DFT-PBE gives hexagonal PdCu₃Zr₃Si₂ in P6̄2m, no. 189 (remark: doubtful: it includes the strain energy of another functional's geometry) an energy of mixing from Zr3Cu4Si2 and Zr3Pd4Si2 in the P31m structure of 20.87 meV/atom.
DFT (LDA) predicts that Zr3Cu2Pd2Si2 in Amm2 (remark: doubtful: it includes the strain energy of another functional's geometry) has an energy of mixing from Zr3Cu4Si2 and Zr3Pd4Si2 in the P31m structure of -41.78 meV/atom.